| Crystal | Space group | Theory | Result |
|---|---|---|---|
| Be2Sn2AsP3 | C2 | the Bethe-Salpeter equation for an X-ray absorption spectrum (on r²SCAN's bands) | X-ray absorption cross section at the first maximum of the beryllium K edge from the Bethe–Salpeter equation 4.90 Mb |
| cadmium thiogallate (CdGa₂S₄) | - | PBEsol, with HSE06's band energies | electron mobility weighted by the density-of-states effective mass to the power 3/2 31 cm² V⁻¹ s⁻¹; μ_e along c 250 cm² V⁻¹ s⁻¹ |
| MnVO₄ | #63 | r²SCAN | crystal density 4.04 g/cm^3; energy above the convex hull of competing phases 37 meV atom⁻¹; cohesive energy 5.52 eV per atom |
| Rb2Au4Cd5 | Fmmm | r²SCAN | volume per atom 27.6 Å³ per atom |